RPBE gives the Σ37 (750)[001] symmetric tilt grain boundary in fcc Cu (remark: the same calculation in r2SCAN missed its lab check) an excess energy of the grain boundary per unit area of 0.637 J m⁻². r²SCAN gives the Σ9 (552)/(-1-12)[1-10] asymmetric tilt grain boundary in CsCl-type IrAl (remark: not checked against measurements) an excess energy of the grain boundary per unit area of 1.64 J m⁻² and a V_xs/A of 0.49 Å. RPBE predicts that the Σ27 (552)[1-10] symmetric tilt grain boundary in bcc W (remark: the same calculation in r2SCAN missed its lab check) has an excess energy of the grain boundary per unit area of 2.540 J m⁻². RPBE gives the Σ9 (221)[1-10] symmetric tilt grain boundary in bcc Mo (remark: the same calculation in r2SCAN missed its lab check) an excess energy of the grain boundary per unit area of 2.015 J m⁻².